DFT results

Within rev-vdW-DF2, SiO(ads) on Mo(110) is found to have a minimum bond length from adsorbed-species oxygen to surface molybdenum of 2.14 angstrom, a minimum bond length from adsorbed-species silicon to surface molybdenum of 2.48 angstrom and an internal O-Si bond length of the adsorbate of 1.74 angstrom.